Simulation summary

Ca$_{4}$RuO$_{6}$ (R$\bar{3}$c, No. 167), under uniaxial strain of -0.8% in the [0001] direction | HSE06 | calculated band gap: 1.52 eV
C$_{4}$H$_{9}$PO$_{4}$Te (Pc, No. 7) | DD-r2SCANH | calculated band gap: 5.82 eV
Ge$_{2}$SnSSe$_{5}$ (Cm, No. 8), at the lattice parameters of Hf$_{2}$SnSSe$_{5}$ | HSE06+D3(BJ) | calculated band gap: 0.94 eV
Ti$_{3}$ZrBi$_{2}$P$_{2}$ (P$\bar{6}$m2, No. 187), at 5 GPa | r2SCAN+SOC | calculated band gap: 0.00 eV
C$_{18}$H$_{10}$Cl$_{2}$ (P$\bar{1}$, No. 2), at 6 GPa | GW (G0W0@PBE) | calculated band gap: 1.80 eV
Co$_{5}$Cu$_{2}$Al$_{7}$ (Cmmm, No. 65) | PBEsol | calculated band gap: 0.00 eV
CdIn$_{2}$SnAs$_{3}$P (Cc, No. 9) | PBEsol | calculated band gap: 0.00 eV
GaAl$_{4}$N$_{5}$ (I$\bar{4}$, No. 82) | MGGAC | calculated band gap: 4.26 eV
Sn$_{2}$MnTe$_{2}$F$_{2}$ (P$\bar{4}$m2, No. 115) | PBEsol | calculated band gap: 0.22 eV
Mg2PtO4 (Cmmm) | HSE06 | calculated band gap: 3.77 eV
Li$_{2}$CdGeS$_{3}$Te (Cm, No. 8) | PBEsol | calculated band gap: 1.28 eV
ZrSiS$_{4}$ (I4$_{1}$/amd, No. 141) | evGW0@r2SCAN | calculated band gap: 2.78 eV
Pd3Ni3GeSi5 (P4mm), -3.6% uniaxial strain along [110] | HSE12s | calculated band gap: 0.00 eV
Nb$_{8}$Ni$_{3}$Pd (C2/m, No. 12) | MS-PBEl | calculated band gap: 0.00 eV
In2AlGaSe6 (R3m) | HSE06+D3(BJ) | calculated band gap: 1.42 eV
Ca$_{5}$Mg (C2/m, No. 12) | r2SCAN+SOC | calculated band gap: 0.00 eV
Al7N3Sb2As2 (P1) | LDA | calculated band gap: 0.66 eV
PbZrSi2O7 (C2) | evGW0@PBEsol | calculated band gap: 5.48 eV
Lu2TaNbO8 (P2), on the lattice of Gd2TaNbO8 | HSE06 | calculated band gap: 5.20 eV
alpha-UCdO$_{4}$, +4.5% (0001) biaxial strain, out-of-plane dimension fixed | DD-RSH-CAM | calculated band gap: 4.37 eV
SiSn (P63mc) | LDA (remark: doubtful: the gap is so narrow that the bands may be crossed or inverted) | calculated band gap: 0.12 eV
Mg2MnPN4 (Fmm2) | r2SCAN | calculated band gap: 0.29 eV
Ti3Ir (P4/mmm) | r2SCAN | calculated band gap: 0.00 eV; vs expt.: Ti3Ir (A15, Pm-3n): band gap = 0 eV (a metal, no gap)
C$_{6}$H$_{6}$Br$_{2}$As$_{2}$O (P$\bar{1}$, No. 2) | r2SCAN0 | calculated band gap: 1.58 eV
Ru$_{4}$Ni$_{5}$ (I4/mmm, No. 139), at the lattice parameters of Fe$_{4}$Ni$_{5}$ | PBEsol+DMFT | calculated band gap: 0.00 eV
NbMoInC (P-3m1) | HSEsol | calculated band gap: 0.00 eV
CaBiSe$_{2}$Br (C2/m, No. 12), at the lattice parameters of CaBiS$_{2}$Br | HSE06 | calculated band gap: 2.46 eV
CaPdO3 (P63mc) | HSE06 | calculated band gap: 3.40 eV
MnFe$_{3}$PtNi (Pmm2, No. 25) | HSE06 | calculated band gap: 0.00 eV
C$_{2}$H$_{12}$F$_{6}$N$_{6}$Ti (C2/m, No. 12), (001)-plane biaxial strain: +2.4% | evGW@r2SCAN | calculated band gap: 9.07 eV
CsVCl$_{3}$ (P6$_{3}$/mmc, No. 194), (0001)-plane biaxial strain: +0.5% | M06-SX (remark: doubtful: the run may have ended in a false, metastable or unconverged electronic or spin state) | calculated band gap: 0.00 eV
Ag$_{2}$Li$_{2}$TiS$_{4}$ (I$\bar{4}$2m, No. 121), +2% [001] uniaxial strain, lateral dimensions fixed | PBE0 | calculated band gap: 3.71 eV